MACE-MPA-0 (machine-learned potential) gives In2GaAs2Sb (P-3m1) (-0.8% biaxial strain in the (0001) plane) an energy relative to the unstrained structure of 0.646 meV per atom and a half-trace of the in-plane stress tensor (compression negative) of -0.556 GPa.

GGA-PBE predicts that SnSi₅ (P3m1) (+1% (0001) biaxial strain) has an energy relative to the unstrained structure of 2.428 meV per atom and a half-trace of the in-plane stress tensor (compression negative) of 1.675 GPa.

EAM (force field) gives PdPb4 (Ccce) (-1% uniaxial strain along [010]) an energy relative to the unstrained structure of 0.078 meV per atom and a uniaxial normal stress (compression negative) of -0.083 GPa.

PET-OMat-S (machine-learned potential) predicts that clinopyroxene CaFeSi₂O₆ (-2.25% uniaxial strain parallel to [001]) has an energy relative to the unstrained structure of 2.352 meV per atom and a uniaxial normal stress (compression negative) of -2.791 GPa.

PET-OMAD-S+D3(BJ) (machine-learned potential) gives ordered PbZr₀.₅Ti₀.₅O₃ (Pmm2) (-1% (010) biaxial strain) an energy relative to the unstrained structure of 1.858 meV per atom and a half-trace of the in-plane stress tensor (compression negative) of -2.335 GPa.

DFT-LDA predicts that CdCl₂ (R3̄m) (uniaxial ε_[112̄0] = +2%, ε⊥ = 0) has an energy relative to the unstrained structure of 1.169 meV per atom and a uniaxial normal stress (compression negative) of 1.243 GPa.

PET-OMat-S (machine-learned potential) gives Cu₂ZnSnSSe₃ (Cm) (+3% (001) biaxial strain) an energy relative to the unstrained structure of 8.433 meV per atom and a half-trace of the in-plane stress tensor (compression negative) of 1.901 GPa.

WC predicts that orthorhombic tridymite (SiO2) (C2221) (+0.75% uniaxial strain along [100]) has an energy relative to the unstrained structure of 0.155 meV per atom and a uniaxial normal stress (compression negative) of 0.463 GPa.

MEAM (force field) gives PdNi (R-3m) (+1.5% biaxial strain in the (0001) plane) an energy relative to the unstrained structure of 5.706 meV per atom and a half-trace of the in-plane stress tensor (compression negative) of 4.419 GPa.

PET-OMat-S (machine-learned potential) predicts that SrCaTiSnO6 (I-4) (-0.5% biaxial strain in the (100) plane) has an energy relative to the unstrained structure of 0.613 meV per atom and a half-trace of the in-plane stress tensor (compression negative) of -1.557 GPa.

PBE+D3(BJ) gives MoSTe (R3m) (-1.5% (0001) biaxial strain) an energy relative to the unstrained structure of 6.476 meV per atom and a half-trace of the in-plane stress tensor (compression negative) of -3.312 GPa.

rev-vdW-DF2 gives GeBi₂Sb₂Te₇ (P3m1) (-3% (0001) biaxial strain) an energy relative to the unstrained structure of 13.15 meV per atom, a half-trace of the in-plane stress tensor (compression negative) of -2.211 GPa and a hole eff. mass (directional harmonic avg.) of 0.091 m_e.

MACE-MPA-0 (machine-learned potential) predicts that ordered Zn₀.₂₅Cd₀.₇₅O (P4̄3m) (uniaxial ε_[001] = +2.25%, ε⊥ = 0) has an energy relative to the unstrained structure of 2.709 meV per atom and a uniaxial normal stress (compression negative) of 2.453 GPa.

MACE-MPA-0 (machine-learned potential) gives ordered Ba₀.₅Sr₀.₅ZrO₃ (Amm2) (under biaxial strain of +3% in the (100) plane, other dimensions fixed) an energy relative to the unstrained structure of 25.22 meV per atom and a half-trace of the in-plane stress tensor (compression negative) of 7.807 GPa.

PET-OMat-S (machine-learned potential) predicts that CsGa7 (R-3m) (-1% uniaxial strain along [0001]) has an energy relative to the unstrained structure of 0.526 meV per atom and a uniaxial normal stress (compression negative) of -0.717 GPa.

GGA-PBE gives CuPt-ordered GaP₀.₅As₀.₅ (R3m) (+0.8% uniaxial strain parallel to [0001]) an energy relative to the unstrained structure of 0.520 meV per atom and a uniaxial normal stress (compression negative) of 1.066 GPa.